Simulation summary

Formula & Symmetry & System & Method & Result \\
\hline
Hf$_3$RuRh$_4$ & Pbam, orthorhombic & - & r2SCAN meta-GGA & shear modulus 77 GPa; Young's modulus 205 GPa \\
K$_2$PdAs$_2$ & Cmcm, orthorhombic & - & r2SCAN+rVV10 & volume 27.4 Å³ per atom \\
Li2MnWO6 & #146 & start: r²SCAN & spin-polarised G₀W₀@r2SCAN (with PBEsol+U's spin-orbit coupling added) & band gap by G0W0 from r2SCAN with spin-orbit coupling 2.45 eV; splitting of the conduction edge between the spins by G0W0 from r2SCAN with spin-orbit coupling 0.00 eV; margin from the conduction edge up to the lowest empty d level by G0W0 from r2SCAN with spin-orbit coupling 0.00 eV \\
Ba3Mn2RuO9 & C2/m & - & r2SCAN+U & theoretical band gap 0.58 eV \\
Ag$_2$Mn$_2$Fe(PO$_4$)$_3$ & C2, monoclinic & - & r2SCAN+U & density 4.81 g/cm³; energy above competing phases -9 meV/atom \\
Cu2MgSnTe4 & I-42m & - & HSE06 hybrid DFT & theoretical band gap 0.93 eV \\
K5Te3 & I4/m & - & r2SCAN meta-GGA & shear modulus 10 GPa; Young's modulus 25 GPa \\
Ni3Ti-type ZrPd$_3$ & - & - & r2SCAN meta-GGA & magnetic moment 0.00 μB per atom \\
LaMn$_3$Cr$_4$O$_{12}$ & Im-3, cubic & - & r2SCAN+U & largest atomic moment 3.39 μB; magnetisation 0.00 T; lead of parallel spins over the best other order -2 meV per magnetic atom \\
ScTi$_4$N$_5$ & R-3m, rhombohedral & double counting: following, bands: r2scan, kelvin: 600 & r2SCAN+DMFT at 600 K & magnetic ions' share of the states at the poorer edge of the gap by DMFT, taken as 0 if there is no gap or a wide band sets it 0.00 % \\
ZrFe$_5$Si$_3$ & P4/mmm, tetragonal & - & PBEsol+DMFT at 600 K with a fixed double counting & magnetic ions' share of the states at the poorer edge of the gap by DMFT, taken as 0 if there is no gap or a wide band sets it 0.00 % \\
PbTiO$_4$ & I4$_1$md, tetragonal & - & r2SCAN+U & shear modulus 67 GPa; Young's modulus 179 GPa \\
YAlCO & R-3m, rhombohedral & - & r2SCAN meta-GGA & magnetic moment 0.00 μB per atom \\
Ga$_2$BiSb & I-42d, tetragonal & (116) surface & r2SCAN+rVV10 & surface energy 0.65 J/m² \\
Lu$_3$C$_2$Bi & P6$_3$/mmc, hexagonal & - & r2SCAN meta-GGA & formation energy -0.62 eV per atom \\
Hf$_2$Ga & I4/mcm, tetragonal & (211) surface & r2SCAN meta-GGA & surface energy 1.95 J/m² \\